Computed values

Within rev-vdW-DF2, B in place of one Si atom 5.4 Å below the Sc-terminated ScSi(010) surface (axes c < a < b) (remark: run without spin, though it may be magnetic) is found to have a vertical offset of B above the highest atoms of the clean substrate of -5.62 angstrom, a displacement Δr of B from its nominal lattice site of 0.24 angstrom, a r(B–nearest Si) of 2.17 angstrom, a Bader charge on B of -1.65 e and a largest host-lattice atomic displacement u_max of 0.16 angstrom.

boron replacing one host atom in the outermost plane of the iridium (100) surface (structural relaxation displaces boron from the site) was studied in rev-vdW-DF2 (remark: the real surface reconstructs, unlike this one), where its vertical offset of B above the highest atoms of the clean substrate equals 0.43 angstrom, its displacement Δr of B from its nominal lattice site equals 1.96 angstrom, its r(B–nearest Ir) equals 2.03 angstrom, its Bader charge on B equals 0.30 e and its largest host-lattice atomic displacement u_max equals 0.14 angstrom.

B in place of one Si atom in the top plane of the Si-terminated C49-TiSi2(021) surface (axes a < c < b) was studied in rev-vdW-DF2 (remark: the real surface would probably be partly covered by its own adatoms), where its vertical offset of B above the highest atoms of the clean substrate equals -0.50 angstrom, its displacement Δr of B from its nominal lattice site equals 0.52 angstrom, its r(B–nearest Si) equals 1.95 angstrom, its r(B–nearest Ti) equals 2.29 angstrom, its Bader charge on B equals -1.36 e and its largest host-lattice atomic displacement u_max equals 0.13 angstrom.

Within rev-vdW-DF2, the ZrSi₂(021) slab with one B atom substituted at the Zr site 4.6 Å below its Si-terminated surface (axes c < a < b, B relaxes off the site) (remark: a host atom moved far off its site; metastable, as the impurity lies lower away from the site) is found to have a vertical offset of B above the highest atoms of the clean substrate of -4.07 angstrom, a displacement Δr of B from its nominal lattice site of 1.16 angstrom, a r(B–nearest Si) of 1.98 angstrom, a Bader charge on B of -1.52 e and a largest host-lattice atomic displacement u_max of 1.28 angstrom.

boron replacing one host atom in the outermost plane of the rhodium (100) surface (structural relaxation displaces boron from the site) was studied in rev-vdW-DF2, where its vertical offset of B above the highest atoms of the clean substrate equals 0.27 angstrom, its displacement Δr of B from its nominal lattice site equals 1.91 angstrom, its r(B–nearest Rh) equals 2.00 angstrom, its Bader charge on B equals 0.27 e and its largest host-lattice atomic displacement u_max equals 0.14 angstrom.

Within rev-vdW-DF2, B_Mo defect at a depth of 4.6 Å in Mo/Si-terminated tetragonal MoSi₂(110) (structural relaxation displaces boron from the site) (remark: metastable, as the impurity lies lower away from the site) is found to have a vertical offset of B above the highest atoms of the clean substrate of -3.80 angstrom, a displacement Δr of B from its nominal lattice site of 1.31 angstrom, a r(B–nearest Si) of 2.01 angstrom, a r(B–nearest Mo) of 2.25 angstrom, a Bader charge on B of -1.29 e and a largest host-lattice atomic displacement u_max of 0.26 angstrom.

Within rev-vdW-DF2, B in place of one Ti atom 1.3 Å below the Al-terminated Al3Ti(110) surface (B relaxes off the site) (remark: metastable, as a structure with a displaced host atom lies lower) is found to have a vertical offset of B above the highest atoms of the clean substrate of -2.30 angstrom, a displacement Δr of B from its nominal lattice site of 1.65 angstrom, a r(B–nearest Al) of 2.08 angstrom, a r(B–nearest Ti) of 2.21 angstrom, a Bader charge on B of -2.47 e and a largest host-lattice atomic displacement u_max of 0.24 angstrom.

Within rev-vdW-DF2, the NbSi₂(10-12) slab with one B atom substituted at the Nb site 4.1 Å below its Si-terminated surface (structural relaxation displaces boron from the site) (remark: metastable, as the impurity lies lower away from the site) is found to have a vertical offset of B above the highest atoms of the clean substrate of -3.70 angstrom, a displacement Δr of B from its nominal lattice site of 1.29 angstrom, a r(B–nearest Si) of 2.01 angstrom, a r(B–nearest Nb) of 2.38 angstrom, a Bader charge on B of -0.97 e and a largest host-lattice atomic displacement u_max of 0.42 angstrom.

Within rev-vdW-DF2, the CoSi₂(111) slab with one B atom substituted at the Co site 0.7 Å below its Si-terminated surface is found to have a vertical offset of B above the highest atoms of the clean substrate of -0.67 angstrom, a displacement Δr of B from its nominal lattice site of 0.02 angstrom, a r(B–nearest Si) of 2.27 angstrom, a Bader charge on B of -1.21 e and a largest host-lattice atomic displacement u_max of 0.06 angstrom.

the B in-diffusion saddle point at the (110)-oriented Mo surface (B at 1.8 at./nm², between its strongest binding sites 0 to 2.15 Å and 2.15 to 4.3 Å under the surface) was studied in rev-vdW-DF2, where its vertical offset of B above the highest atoms of the clean substrate equals -2.70 angstrom, its r(B–nearest Mo) equals 2.11 angstrom and its Bader charge on B equals -0.73 e.

Within rev-vdW-DF2, subsurface interstitial B under the ferromagnetic Co(0001) surface (B: 2.1 at./nm², strongest-binding site ≤ 2.15 Å deep) is found to have a vertical offset of B above the highest atoms of the clean substrate of -0.60 angstrom, a r(B–nearest Co) of 1.85 angstrom, a Bader charge on B of -0.11 e and a change in the slab's magnetic moment of -1.5 μB.

Within rev-vdW-DF2, B in place of one Ru atom 3.0 Å below the Ru(10-10) surface is found to have a vertical offset of B above the highest atoms of the clean substrate of -3.41 angstrom, a displacement Δr of B from its nominal lattice site of 0.73 angstrom, a r(B–nearest Ru) of 2.16 angstrom, a Bader charge on B of -0.04 e and a largest host-lattice atomic displacement u_max of 0.09 angstrom.

Within rev-vdW-DF2, the RuAl(100) slab with one B atom substituted at the Ru site 4.3 Å below its Al-terminated surface (structural relaxation displaces boron from the site) is found to have a vertical offset of B above the highest atoms of the clean substrate of -5.02 angstrom, a displacement Δr of B from its nominal lattice site of 0.95 angstrom, a r(B–nearest Ru) of 2.12 angstrom, a r(B–nearest Al) of 2.16 angstrom, a Bader charge on B of -0.76 e and a largest host-lattice atomic displacement u_max of 0.29 angstrom.

B substituting for one Si atom in the top layer of the Ni/Si-terminated NiSi(010) surface (axes chosen so that b < a < c) was studied in rev-vdW-DF2 (remark: run without spin, though it may be magnetic), where its vertical offset of B above the highest atoms of the clean substrate equals -0.63 angstrom, its displacement Δr of B from its nominal lattice site equals 0.71 angstrom, its r(B–nearest Ni) equals 1.99 angstrom, its r(B–nearest Si) equals 2.24 angstrom, its Bader charge on B equals -0.14 e and its largest host-lattice atomic displacement u_max equals 0.14 angstrom.